Computed values

Compound  Symmetry  System  Method  Result
BGaP2  P-6m2  -  r²SCAN+rVV10  heat of formation 0.4 eV/atom
Al3Cu2  P-3m1  -  r2SCAN  average volume per atom 15 Å³/atom
β-Li3O4V  -  +0.75% biaxial strain in the (001) plane  PET-OMat-S+D3(BJ) (machine-learned potential)  E_strain 0.505 meV per atom; mean in-plane stress σ_∥ (positive = tensile) 1.008 GPa
GeO4Ti  P6_3  on the lattice of GeSiO4  SCAN  theoretical minimum direct energy gap 5.099 eV